First-principles data

With PBEsol, we obtain for the tetragonal La4Cu (100) surface (I4/m) (remark: perhaps lowered by a distortion) a surface energy σ of 0.86 J/m2.

With r²SCAN+rVV10, we obtain for the rhombohedral InSnTe2 (0001) surface (R-3m) a surface energy σ of 0.39 J/m2.

Calculations on the rhombohedral GdCr3(BO3)4 (11-23) surface (R32) with r²SCAN+U yield a surface energy σ of 1.37 J/m2.

With r²SCAN+rVV10, we obtain for the (301) surface of Bi2Te3 (Pnma) a surface energy σ of 0.27 J/m2.

With r²SCAN, we obtain for the monoclinic Tl2PbZrS4 (310) surface (C2/c) a surface energy σ of 0.26 J/m2.

With r²SCAN, we obtain for the orthorhombic MnSn2O6 (311) surface (Pbcn) a surface energy σ of 1.46 J/m2.

Calculations on the L10 MnGa (110) surface with r²SCAN+rVV10 yield a surface energy σ of 1.57 J/m2.

Calculations on the (11-20) surface of LaSnBO5 (P31) with r²SCAN (remark: may be polar) yield a surface energy σ of 0.98 J/m2.